{"compound": "amorphous InGaZnO4 cooled from the melt at 3 K/ps", "system": "Zn atom (bonded to 4 O; 3.16 Å from the defect) at an O vacancy with one H 4.4 Å away (charge +1; as H on metal; the missing O was bonded to 2 Ga and 1 Zn; the metals nearest to the vacant site are Ga at 1.8 Å, Ga at 2.0 Å, Zn at 2.7 Å, Zn at 2.9 Å and Zn at 3.2 Å)", "method": "DFT (r2SCAN)", "remark": "such values missed their lab check; a learned potential made the glass", "⁶⁷Zn NMR quadrupolar coupling parameter C_Q [MHz]": -18.7, "ηQ": 0.74}
{"compound": "amorphous Ga-Zn-O with Ga:Zn = 1:5", "system": "Zn atom (bonded to 3 O and 1 H; to 4 O without the defect; 1.68 Å from the defect) at an O vacancy holding one H (charge +1; as H on metal; the missing O was bonded to 1 Ga and 2 Zn; nearest metals Zn at 1.7 Å, Zn at 1.9 Å, Ga at 2.4 Å, Zn at 2.8 Å and Zn at 2.8 Å)", "method": "DFT (r2SCAN)", "remark": "such values missed their lab check; a learned potential made the glass", "⁶⁷Zn NMR quadrupolar coupling parameter C_Q [MHz]": 22.1, "ηQ": 0.35}
{"compound": "amorphous Ga-Zn-O with Ga:Zn = 2:1", "system": "Zn atom (bonded to 4 O; 3.46 Å from the defect) at interstitial H (charge -1; as H on metal; nearest metals Ga at 1.6 Å, Zn at 2.1 Å, Zn at 2.8 Å, Ga at 2.9 Å and Zn at 3.5 Å)", "method": "HSE06 on r2SCAN geometries", "remark": "such values missed their lab check; a learned potential made the glass; usually not the lowest form at this charge; includes a lasting rearrangement of the glass", "⁶⁷Zn NMR quadrupolar coupling parameter C_Q [MHz]": -25.3}
{"compound": "amorphous In-Zn oxide (In:Zn = 1:2)", "system": "Zn atom (with a share of the trapped electrons; neighbours O at 1.95, 2.01 and 2.05 Å; nearest metal In at 2.56 Å; 4.64 Å from the defect) at interstitial H (charge -1; as a hydroxyl; nearest metals Zn at 2.5 Å, Zn at 2.7 Å, In at 2.8 Å, Zn at 2.8 Å and In at 3.1 Å)", "method": "LAK on r2SCAN geometries", "remark": "such values missed their lab check; a learned potential made the glass; it may ionize in a larger cell; metals trap two of the electrons, and in HSE06 such forms are almost never as stable as charge +1; includes a lasting rearrangement of the glass", "⁶⁷Zn NMR quadrupolar coupling parameter C_Q [MHz]": -20.5, "ηQ": 0.51}